Calculations on Co1 Mn1 Si2 Zr1 (I-4m2, no. 119) with HSE12s yield a density of states within about 0.2 eV of the Fermi energy of 0.206 states/eV per atom, a spin polarisation of the electronic states near the Fermi level of 17.27 % and a maximum local spin moment of 3.625 μB.
With DFT (r2SCAN), we obtain for MgGeP2 (magnesium germanium diphosphide) (I-42d, no. 122) (at 3 GPa) an atomic volume of 21.2 Å^3/atom.
With r²SCAN+D4, we obtain for CTe2 (carbon ditelluride) (Ibam, no. 72) (at 6 GPa) a density of states within about 0.4 eV of the Fermi energy of 0.380 states/eV per atom.
With rMS-RPBEl, we obtain for CsNO2 (caesium nitrite) (P3121, no. 152) an E_f of -0.80 eV atom⁻¹. Experimentally, CsNO2 (Pm-3m) has a formation enthalpy of -85 kcal/mol (298 K).